Simulation summary

trigonal Mg3Zn2CdS3Se3 in No. 157, +1.2% axial strain in the [0001] direction by DFT (PBEsol) => lowest optical phonon at the zone centre (negative if imaginary) 61.56 cm⁻¹, mean electronic relative permittivity 5.587, long-wavelength refractive index (mean over directions) 2.364
Ge2SSe, nanosheet by PET-OMat-S (machine-learned potential) => lowest optical phonon at the zone centre (negative if imaginary) 74.67 cm⁻¹
monoclinic HfTiO4 in No. 12 by PET-OMat-S (machine-learned potential) => lowest optical phonon at the zone centre (negative if imaginary) -127.9 cm⁻¹
trigonal MgGeN2 in No. 156 by MS2 => lowest optical phonon at the zone centre (negative if imaginary) 156.6 cm⁻¹
tetragonal In2PAs in No. 115, under an applied pressure of 1 GPa by PET-OMAD-S (machine-learned potential) => lowest optical phonon at the zone centre (negative if imaginary) 55.83 cm⁻¹
Cd4Te3Se in P-43m by DFT (PBE) => lowest optical phonon at the zone centre (negative if imaginary) 37.32 cm⁻¹
WMoS4, nanosheet by DFT (PBEsol) => lowest optical phonon at the zone centre (negative if imaginary) 145.0 cm⁻¹
monoclinic In6N5P in No. 8 by PET-MAD-S 1.6 (machine-learned potential) => lowest optical phonon at the zone centre (negative if imaginary) 62.08 cm⁻¹
ScGa3O6 in Cm by MACE-MPA-0 (machine-learned potential) => lowest optical phonon at the zone centre (negative if imaginary) 79.01 cm⁻¹
Sc2InGaO6 in Cm by SevenNet-0 (machine-learned potential) => lowest optical phonon at the zone centre (negative if imaginary) 65.50 cm⁻¹
MgCdS2 in R3m, +2% biaxial strain in the (0001) plane, other dimensions held by RPBE => lowest optical phonon at the zone centre (negative if imaginary) 68.02 cm⁻¹
Pb2F2ClBr in P4mm, +1.5% uniaxial strain along [100] by DFT (PBE) => lowest optical phonon at the zone centre (negative if imaginary) 14.72 cm⁻¹, mean electronic relative permittivity 4.786, long-wavelength refractive index (mean over directions) 2.188
trigonal WMoSeTe3 in No. 156, under an applied pressure of 2 GPa by rev-vdW-DF2 => lowest optical phonon at the zone centre (negative if imaginary) 30.79 cm⁻¹
wurtzite ZnS in P63mc by CHGNet 0.3.0+D3(BJ) (machine-learned potential) => lowest optical phonon at the zone centre (negative if imaginary) 85.35 cm⁻¹
hexagonal WN in No. 187, -1.6% axial strain in the [1-100] direction by SevenNet-0 (machine-learned potential) => lowest optical phonon at the zone centre (negative if imaginary) 301.3 cm⁻¹
rhombohedral SnCdF4 in No. 166 by SevenNet-0 (machine-learned potential) => lowest optical phonon at the zone centre (negative if imaginary) 34.83 cm⁻¹
orthorhombic BAl5As6 in No. 25 by SevenNet-0 (machine-learned potential) => lowest optical phonon at the zone centre (negative if imaginary) 63.81 cm⁻¹
orthorhombic KScTi2O6 in No. 38 by SevenNet-0 (machine-learned potential) => lowest optical phonon at the zone centre (negative if imaginary) -94.67 cm⁻¹
CuAu-I ordered GaInAs2 in No. 115 by PET-OMat-S (machine-learned potential) => lowest optical phonon at the zone centre (negative if imaginary) 52.15 cm⁻¹
cubic ZnCdRh4O8 in No. 216 by MACE-MPA-0 (machine-learned potential) => lowest optical phonon at the zone centre (negative if imaginary) 118.5 cm⁻¹
orthorhombic AgCd2InS4 in No. 31 by PET-MAD-S 1.6 (machine-learned potential) => lowest optical phonon at the zone centre (negative if imaginary) 29.32 cm⁻¹
BiSbSeTe2, nanosheet by MACE-MPA-0 (machine-learned potential) => lowest optical phonon at the zone centre (negative if imaginary) 38.68 cm⁻¹
cubic VPd3 in No. 221 by DFT (PBEsol) => lowest optical phonon at the zone centre (negative if imaginary) 141.7 cm⁻¹
GaSe, nanosheet, biaxial in-plane strain ε = +2% by DFT-LDA => lowest optical phonon at the zone centre (negative if imaginary) 54.47 cm⁻¹